4H-SiC (No. 186), Sc-P pair (ScSi–PC), in its lowest form at each charge by r2SCAN (remark: not checked against measurements) -> lowest principal elastic dipole moment at charge +1 and E_F = E_v (positive sign: defect expands the lattice) 15.2 eV, intermediate principal value of the elastic dipole tensor (positive = expansive) for charge state +1, Fermi level at the VBM 34.5 eV, largest principal value of the elastic dipole tensor in charge state +1 with the Fermi level at the VBM (positive for lattice expansion) 34.9 eV